First-principles data

Calculations on P substituting for C (site 3 of 3) in Hf3Zr2C3N2 (space group Cm) (1 in 9) with r2SCAN yield a DOS within ~0.4 eV of E$_{F}$ of 0.227 states/eV per atom. Calculations on CeS$_{2}$ (space group P4/nmm) with PBEsol yield a DOS within ~0.4 eV of E$_{F}$ of 2.786 states/eV per atom. With LDA, we obtain for Cu$_{6}$AuSn (space group P$\bar{6}$m2) a DOS within ~0.4 eV of E$_{F}$ of 0.302 states/eV per atom. With optPBE-vdW, we obtain for the Au$_{Cu}$ defect in Zr$_{2}$CuS$_{4}$ (space group I4$_{1}$/amd) (1 out of 4) a DOS within ~0.4 eV of E$_{F}$ of 0.403 states/eV per atom. Calculations on the Rh$_{W}$ defect in beta-WP$_{2}$ (1 out of 12) with HSE06 yield a DOS within ~0.4 eV of E$_{F}$ of 0.106 states/eV per atom. With PBEsol, we obtain for fluorite-type PuH$_{2}$ (remark: not the ground state) a DOS within ~0.4 eV of E$_{F}$ of 1.730 states/eV per atom, a spin polarization near the Fermi level of 84.71 % and a maximum local spin moment of 4.322 μ_B. With r²SCAN+SOC, we obtain for Ca2Pd3Si (space group R-3m) a DOS within ~0.4 eV of E$_{F}$ of 0.344 states/eV per atom. With WC, we obtain for Mg$_{5}$Zn (space group R32) (remark: doubtful) a DOS within ~0.4 eV of E$_{F}$ of 0.326 states/eV per atom. Calculations on the Zn$_{Fe}$ defect in V$_{3}$Fe (space group Pm$\bar{3}$n) (1 out of 8) with r2SCAN yield a DOS within ~0.4 eV of E$_{F}$ of 0.792 states/eV per atom. With PBEsol, we obtain for Y$_{3}$Zn$_{2}$Ga (space group P$\bar{3}$m1) a DOS within ~0.4 eV of E$_{F}$ of 0.789 states/eV per atom. Calculations on the Ni$_{Cu}$ defect in Sr$_{3}$Cu$_{2}$Zn$_{2}$As$_{4}$ (space group P$\bar{3}$m1) (1 out of 6) with PBEsol yield a DOS within ~0.4 eV of E$_{F}$ of 0.122 states/eV per atom. With HSE06, we obtain for the Cl$_{Se}$ defect (site 2 of 2) in Y$_{8}$GaSe$_{4}$S$_{3}$ (space group R$\bar{3}$m) (1 out of 8) a DOS within ~0.4 eV of E$_{F}$ of 0.297 states/eV per atom. Calculations on Hf$_{2}$Nb$_{2}$TiC$_{5}$ (space group R$\bar{3}$m) with LDA yield a DOS within ~0.4 eV of E$_{F}$ of 0.264 states/eV per atom. With PBEsol, we obtain for a neutral Ar interstitial in H6Cu3NiO6Cl2 (space group R-3m) (36-atom cell) (remark: doubtful) a DOS within ~0.4 eV of E$_{F}$ of 0.221 states/eV per atom and a spin polarization near the Fermi level of 0.27 %. With optB88-vdW, we obtain for the Bi$_{Se}$ defect in AgInSe$_{2}$ (space group R$\bar{3}$m) (with 12.5% bismuth) a DOS within ~0.4 eV of E$_{F}$ of 0.330 states/eV per atom. Calculations on the neutral Va$_{Pd}$ defect (site 3 of 3) in Pt$_{2}$Pd$_{5}$Al (space group Pbam) (simulation box of 32 atoms) with SCAN+rVV10 yield a DOS within ~0.4 eV of E$_{F}$ of 0.978 states/eV per atom. Calculations on Hf substituting for Ba (next to 2 Ag and 10 Ga) in Ba2AgGa3 (space group Fmmm) (1 in 8) with HISS yield a DOS within ~0.4 eV of E$_{F}$ of 0.378 states/eV per atom. Calculations on the neutral Se$_{i}$ defect in MnZnSnSe$_{4}$ (space group Imma) (simulation box of 28 atoms) with HSE06 yield a DOS within ~0.4 eV of E$_{F}$ of 0.108 states/eV per atom, a spin polarization near the Fermi level of 41.36 %, a total spin magnetic moment of the cell of 19.54 μ_B and a maximum local spin moment of 4.526 μ_B. Calculations on the Ta$_{Ti}$ defect in ScTiSi (space group P4/nmm) (1 out of 8) with AM05 yield a DOS within ~0.4 eV of E$_{F}$ of 0.881 states/eV per atom. Calculations on Ba3Ni2RuIr3As6 (space group F222) with SOGGA yield a DOS within ~0.4 eV of E$_{F}$ of 0.685 states/eV per atom. With vdW-DF2, we obtain for the Nb$_{Ta}$ defect (site 2 of 2) in TaZn$_{3}$ (space group P6$_{3}$/mmc) (1 out of 12) a DOS within ~0.4 eV of E$_{F}$ of 0.364 states/eV per atom. Calculations on the neutral C$_{N}$ defect (next to 6 Ta) in Ta$_{3}$V$_{2}$CN$_{4}$ (space group P$\bar{6}$m2) (simulation box of 40 atoms) with rMS-RPBEl yield a DOS within ~0.4 eV of E$_{F}$ of 0.443 states/eV per atom. Calculations on Sc4CuC2Sb (space group P-6m2) with mBEEF yield a DOS within ~0.4 eV of E$_{F}$ of 0.471 states/eV per atom. Calculations on the S$_{Se}$ defect (site 5 of 5) in Zr$_{4}$SnSe$_{5}$Te$_{5}$ (space group P3m1) (1 out of 20) with r²SCAN+D3(BJ) yield a DOS within ~0.4 eV of E$_{F}$ of 0.200 states/eV per atom. Calculations on Rb$_{3}$NiO$_{2}$ (space group P4$_{2}$/mnm) with PBEsol yield a DOS within ~0.4 eV of E$_{F}$ of 0.469 states/eV per atom, a spin polarization near the Fermi level of -98.22 % and a maximum local spin moment of 0.746 μ_B. With r²SCAN+SOC, we obtain for Cd$_{4}$SnS$_{4}$Se (space group R3m) a DOS within ~0.4 eV of E$_{F}$ of 0.073 states/eV per atom. With HSE06, we obtain for the Al$_{Ga}$ defect (5-fold site) in Ba$_{2}$Zn$_{4}$Ga$_{3}$Ge (space group C222) (1 out of 9) a DOS within ~0.4 eV of E$_{F}$ of 0.377 states/eV per atom. With HISS, we obtain for La substituting for Y in YAl6 (space group P4/nbm) (1 in 4) a DOS within ~0.4 eV of E$_{F}$ of 0.197 states/eV per atom. Calculations on the Cl$_{C}$ defect in Nb$_{2}$CN (space group P$\bar{6}$m2) (1 out of 8) with r2SCAN yield a DOS within ~0.4 eV of E$_{F}$ of 0.348 states/eV per atom. Calculations on the Zr$_{Ti}$ defect in TiCu$_{2}$Al$_{4}$ (space group R3m) (1 out of 4) with r2SCAN yield a DOS within ~0.4 eV of E$_{F}$ of 0.467 states/eV per atom. With r2SCAN, we obtain for the Al$_{Au}$ defect in Y$_{7}$Au$_{2}$Te$_{2}$ (space group Imm2) (1 out of 6) a DOS within ~0.4 eV of E$_{F}$ of 0.853 states/eV per atom. Calculations on Sb substituting for Sn in HfPd9Sn2 (space group P4/mmm) (1 in 4) with HSE06 yield a DOS within ~0.4 eV of E$_{F}$ of 0.200 states/eV per atom.